compound & space group & system & method & remark & result & measured \\
\hline
InGaP2 & P3m1 & neutral antisite gallium on the indium sublattice (GaIn) (site 3 of 3), vs. pure elements, 36 atoms/cell & PET-OMat-S (machine-learned potential) & - & ΔE_f -0.47 eV & - \\
In2GaN3 & P3m1 & - & PET-OMat-S (machine-learned potential) & - & V/N 14.7 Å3/atom & - \\
In2GaAsP2 & Cc & (010) surface, 6.2 Å film & DFT-r2SCAN & - & ionization potential (IP) 5.46 eV & - \\
FeCoNi(100) slab & Imm2 & 4.8 Å thick & DFT (LDA) & doubtful & average DOS within approximately ±0.2 eV of the Fermi level 1.303 states/eV per atom; spin polarization near the Fermi level -58.52 % & - \\
SiAl2(10-10) slab & P-3m1 & 7.4 Å thick & PBE+D3 & - & average DOS within approximately ±0.2 eV of the Fermi level 0.372 states/eV per atom & - \\
NbW2CrP2 & P4mm & (110) surface, 6.8 Å film & DFT-PBE & doubtful & surface energy 1.68 J m⁻² & - \\
MnPt2Ni9 & P2/m & neutral vacant nickel site (VNi) (site 1 of 4), supercell of 24 atoms & DFT-PBEsol & - & average outward breathing displacement of the defect's nearest neighbours -0.022 Å; largest host-atom relaxation distance 0.125 Å & - \\
NaTaN2(11-20) slab & R-3m & 7.8 Å thick & HSE06@PBE & - & ionization potential (IP) 4.40 eV & - \\
Al3PAs2 & P3m1 & - & rev-vdW-DF2 & doubtful: it includes the strain energy of another functional's geometry & formation energy from the elements -0.55 eV per atom & - \\
SnSiGe2 & R3m & neutral oxygen in an interstitial position (O_i), vs. pure elements, 32 atoms/cell & DFT-PBEsol & - & ΔE_f -2.53 eV & - \\
Mo3Ni2 & C2/m & - & LAK & - & average DOS within approximately ±0.4 eV of the Fermi level 0.601 states/eV per atom & - \\
NaCu4S3O & P3m1 & - & DFT-PBEsol & - & formation energy from the elements -0.40 eV per atom & - \\
CoNiSi4 & C2/m & - & DFT-PBEsol & - & average DOS within approximately ±0.4 eV of the Fermi level 0.185 states/eV per atom & - \\
MgCd4Te5(100) slab & Imm2 & 9.3 Å thick & MACE-MPA-0 (machine-learned potential) & - & surface energy 0.19 J m⁻² & - \\
GaSb & P3m1 & zinc-on-gallium substitution (ZnGa), 1-in-18 replacement & PBE+D3 & - & computed E_LUMO − E_HOMO 0.000 eV & - \\
CoCu(10-10) slab & P6_3/mmc & 4.3 Å thick & DFT-PBEsol & - & surface energy 2.06 J m⁻² & - \\
Ga2PAs & P3m1 & germanium-on-gallium substitution (GeGa) (site 1 of 6), 1-in-18 replacement & DFT-PBEsol & - & length of lattice vector a 3.917 Å; c-axis lattice parameter 19.41 Å; mean distance between the dopant and its 4 nearest neighbours 2.478 Å; per-atom volume change ΔV/V_0 0.695 % & - \\
Sn4Si3Ge & Cm & - & PET-OMat-S (machine-learned potential) & - & formation energy from the elements 0.12 eV per atom & - \\
Cd2YBiO4Br2 & Pm & - & DFT-PBEsol & - & average distance from Bi to its 4 nearest neighbors 2.216 Å; average distance from Y to its 4 nearest neighbors 2.203 Å & - \\
AgCu2 & P-3m1 & In substituting for Ag, 1 in 9 & WC & doubtful & average DOS within approximately ±0.4 eV of the Fermi level 0.321 states/eV per atom & - \\
TaAs & - & (100) thin film, thickness ≈ 9 Å, P substituted for the outermost As & SCAN & - & workfunction 4.80 eV & - \\
BaReO3 & Pm-3m & bismuth-on-rhenium substitution (BiRe), Bi doping level: 25% & DFT-PBE & doubtful & average DOS within approximately ±0.4 eV of the Fermi level 0.484 states/eV per atom & - \\
GeSiO4(010) slab & P2_1/c & 8.7 Å thick & DFT-r2SCAN & - & ionization potential (IP) 8.97 eV & - \\
AlIn2Ga3Sb6 & C222 & - & DFT-PBEsol & - & average distance from Al to its 6 nearest neighbors 2.903 Å & - \\
W2MoGe2Si4 & Cm & gallium-on-germanium substitution (GaGe) (next to 1 Mo, 5 Si and 4 W), 1-in-6 replacement & WC & - & average DOS within approximately ±0.4 eV of the Fermi level 0.194 states/eV per atom & - \\
SrAl2Si2(11-20) slab & P-3m1 & 6.3 Å thick & DFT-PBE & doubtful: it includes the strain energy of another functional's geometry & surface energy 0.91 J m⁻² & - \\
fluorite-type SrCl2 & Fm-3m & selenium-on-chlorine substitution (SeCl), Se doping level: 25% & rSCAN & - & computed maximum gap around the Fermi energy 3.708 eV; computed E_LUMO − E_HOMO 0.000 eV & undoped SrCl2 (Fm-3m): band gap = 7.5 eV \\
Cs4Na3LiSi2O8 & P1 & - & DFT-PBEsol & doubtful: it includes the strain energy of another functional's geometry & Cs2Li2SiO4–Cs2Na2SiO4 mixing energy (P-1 endmembers as reference) 3.515 meV atom⁻¹ & - \\
Al3P2As & P3m1 & - & DFT-PBEsol & - & m_e* 0.32 mₑ & - \\
alpha-MgH2(100) slab & - & 6.8 Å thick & r²SCAN+D3(BJ) & doubtful: it includes the strain energy of another functional's geometry & surface energy 0.78 J m⁻² & - \\
Ge2Si3 & C2/m & (001) surface, 16.0 Å film, hydrogen-capped & HSE06@PBE & - & computed VBM–CBM gap 1.50 eV & - \\
Co3Ge2 & P-6m2 & - & DFT-PBE & - & average DOS within approximately ±0.4 eV of the Fermi level 1.049 states/eV per atom; spin polarization near the Fermi level -42.02 %; maximum spin magnetic moment on a single atom 0.912 μ_B & - \\